First-principles data

crystal & system & functional & result \\
\hline
first transition state in the aqueous cleavage of the Si-O bond of Si(OH)3-OAs(OH)2 (a cluster model of arsenic-doped oxide) by water (helped by NH3) & 3 further explicit waters, etchant at 1 mol/L, associative path; at this point: Si-O forms and H transfer & B3LYP-D4/C-PCM & interatomic distance r(Si-O) for the bond to the departing group 1.665 Å; imaginary frequency magnitude 709 1/cm; d(Si–O) of the forming bond 1.952 Å; entering group–reaction centre–leaving group angle 87 degrees \\
second intermediate in the aqueous cleavage of the Si-O bond of SiF3-OZr(OH)3 (a cluster model of a silicate of Zr) by water & 3 further explicit waters, in pure water, associative path; at this point: adduct & B3LYP-D4/C-PCM & interatomic distance r(Si-O) for the bond to the departing group 1.698 Å \\